First-principles data

| Compound | Case | Functional | Remark | Result |
|---|---|---|---|---|
| acetylacetonate adsorbates on ruthenium (10-15) | 1.35 nm² cell, acac: acetylacetonate | optB88-vdW//rev-vdW-DF2 | not checked against measurements; lies above a mixture of thinner and denser layers in rev-vdW-DF2 | mean energy of formation per adspecies at a surface density of 3.7 nm⁻², relative to CH4(g), H2O(g) and H2(g) 3.72 eV |
| OH adsorbed on Pt(111) | 1.29 nm² cell | optB88-vdW//rev-vdW-DF2 | - | integral formation energy per adsorbate at 17.1 nm⁻², H2O(g)/H2(g) references 0.76 eV |
| adlayer of Cp on Si-terminated PtSi(011) (axes b < a < c) | 1.58 nm² cell | r2SCAN+rVV10//rev-vdW-DF2 | not checked against measurements | integral formation energy per adsorbate at 5.1 nm⁻², CH4(g)/H2(g) references 5.75 eV |
| an adlayer of MoCp on Mo(321) | 1.11 nm² cell | r2SCAN+rVV10//rev-vdW-DF2 | not checked against measurements | ΔEf per adsorbate at 0.9 nm^-2 vs. Mo(s), CH4(g), H2(g), mean 4.37 eV; ΔEf per adsorbate at 1.8 nm^-2 vs. Mo(s), CH4(g), H2(g), mean 4.14 eV; ΔEf per adsorbate at 2.7 nm^-2 vs. Mo(s), CH4(g), H2(g), mean 4.24 eV; ΔEf per adsorbate at 3.6 nm^-2 vs. Mo(s), CH4(g), H2(g), mean 4.52 eV; ΔEf per adsorbate at 4.5 nm^-2 vs. Mo(s), CH4(g), H2(g), mean 5.13 eV; ΔEf per adsorbate at 6.3 nm^-2 vs. Mo(s), CH4(g), H2(g), mean 6.29 eV |